Compound	Space group	Method	Remark	E_form [eV atom⁻¹]
Li2ReBr6	R-3	optB86b-vdW	not the ground state; doubtful: it includes the strain energy of another functional's geometry	-1.1
MnNbAl	P63/mmc	HSE06 hybrid DFT	-	-0.2
V2NiSi2	Immm	r2SCAN meta-GGA	-	-0.5
Ti4WNi3	P4/mmm	r2SCAN meta-GGA	-	-0.3
YPt2NiB	P4/mmm	DFT (PBEsol)	-	-0.6
Co4Ni	I4/m	PET-OMat-S (machine-learned potential)	-	0.0
Ti3Ru	Cmcm	rVV10	-	-0.4
Hf4AlAsN2	P-6m2	r2SCAN meta-GGA	-	-1.3